Simulation summary

crystal  symmetry  case  theory  result
RbMg4As2P  P4/mmm  -  r2SCAN+rVV10  net moment 0.00 μB per atom
Li<sub>2</sub>LaAu intermetallic  Pmmn  -  Eliashberg theory (on r2SCAN's linear response, with PBEsol's spin-orbit correction)  product of λ and the phonons' mean square energy in r2SCAN, with any correction for spin-orbit coupling 118 meV²; logarithmic mean energy of the phonons that couple in r2SCAN, with any correction for spin-orbit coupling 8.5 meV
SrO (strontia)  Pm-3m  (211) surface plane  r2SCAN meta-GGA  ionization potential 3.61 eV
ZnCN<sub>2</sub> (zinc cyanamide)  I-42d  temperature: 300  HSE06 hybrid DFT  lattice thermal conductivity along c at 300 K by the Boltzmann equation in HSE06 8.00 W/(m K)
gold selenide AuSe<sub>2</sub>  P2<sub>1</sub>/c  -  HSE06 hybrid DFT  calculated band gap 0.46 eV
calcium cobalt oxide Ca<sub>3</sub>Co<sub>2</sub>O<sub>6</sub>  R-3c  -  r2SCAN meta-GGA  density 4.54 g/cm³; energy above competing phases 37 meV/atom; cohesive energy 5.35 eV/atom
Zr2NiSi  P21/m  -  r2SCAN meta-GGA  root-mean-square Fermi velocity 3.00 10⁵ m/s; plasma frequency along a 3.00 eV; plasma frequency along b 3.91 eV; plasma frequency along c 2.78 eV
WRh<sub>6</sub>Sn intermetallic  P4/mmm  (112) surface plane  r2SCAN meta-GGA  surface energy 2.13 J/m²
lithium titanium sulfide LiTi<sub>2</sub>S<sub>4</sub>  C2/m  (40-1) surface plane  r2SCAN+rVV10  work function 5.28 eV
hafnium aluminum carbide Hf<sub>5</sub>Al<sub>3</sub>C  P6<sub>3</sub>/mcm  (11-20) surface plane  r2SCAN meta-GGA  surface energy 2.03 J/m²
GaGeS  R-3m  -  vdW-DF3-opt2  volume 22.5 Å³ per atom
cobalt germanide Co<sub>7</sub>Ge<sub>3</sub>  C2/m  -  r2SCAN meta-GGA  shear modulus 73 GPa; Young's modulus 194 GPa